First-principles data

AgAlSc2 in P4/mmm by r2SCAN+rVV10 → formation energy -0.37 eV/atom